Simulation summary

When a wurtzite Al0.67Sc0.33N(0001) film sandwiched between two Mo(110) electrodes under short-circuit boundary conditions (8 cation planes thick, ordered alloy with zigzag chains of the rarer cation, bcc Mo strained to fit the film, abrupt single-domain model, with Sc in place of all the outermost cations at its top interface, polarized toward the top interface, at the interface that the polarization points away from) is calculated with r²SCAN+rVV10 (remark: not checked against measurements), the N_contacts/A for N(film)–Mo(electrode) is 20.5 per nm², the d_min(N_film–Mo_electrode) is 2.06 Å, the average N(film)–Mo(electrode) contact distance is 2.34 Å, the N_contacts/A for Al(film)–Mo(electrode) is 13.3 per nm², the d_min(Al_film–Mo_electrode) is 2.67 Å and the average Al(film)–Mo(electrode) contact distance is 2.92 Å.